crystal  space group  theory  calculated bandgap [eV]
Ta3Ti3Ge2Si  P-62m  PBEsol+DMFT  0.00
Mg2Cd4Se5Te  P3m1  GW (G₀W₀@HSE06)  1.61